First-principles data

Compound	Symmetry	Theory	Result
Au5In6	C2/m, monoclinic	r2SCAN meta-GGA	mean atomic volume 24.5 Å^3/atom
LaPdCuGa	R3m, rhombohedral	r2SCAN meta-GGA	density of states at the Fermi level 0.62 per eV per atom